Computed values

compound; space group; system; functional; remark; result
Ta₄Au; I4/m, tetragonal; (110) biaxial strain, ε = +2%; HSE06; -; "density of states within about 0.2 eV of the Fermi level 0.687 states/eV per atom; energy relative to the unstrained cell 10.58 meV/atom; mean in-plane stress, positive in tension 4.614 GPa"
ordered Sc₃Al₀.₅Ga₀.₅Si₂; C2/m, monoclinic; -; HSE06; -; volume 18.6 Å³/atom
ordered HfSnTe₁.₅S₂.₅; P1, triclinic; -; PET-OMat-S (machine-learned potential); doubtful: it includes the strain energy of another functional's geometry; energy of mixing from HfSnS4 and HfSnTe4 in the C2/m structure 3.800 meV/atom
CdZr2N; R-3m; -; PET-OMat-S (machine-learned potential); -; "shear modulus (Hill average) 59.22 GPa; Young's modulus (Hill average) 150.1 GPa; elastic constant C11 213.4 GPa; elastic constant C12 58.98 GPa; elastic constant C13 62.39 GPa; elastic constant C33 175.5 GPa"
LiLaScCd; F-43m; -; vdW-DF2; -; calculated band gap 0.00 eV
Ba2Lu2O5; P4/mmm; -; optB88-vdW; doubtful: it includes the strain energy of another functional's geometry; formation energy -3.41 eV/atom
Nb5Mo3; P4/mmm; at 4.5 GPa; r²SCAN+SOC; -; volume 16.6 Å³/atom
Ag2Zn; I4/mmm; +2.4% biaxial strain in the (100) plane; optB88-vdW; -; "density of states within about 0.2 eV of the Fermi level 0.286 states/eV per atom; mean Fermi velocity 11.74 10⁵ m/s; mean in-plane stress, positive in tension 1.004 GPa"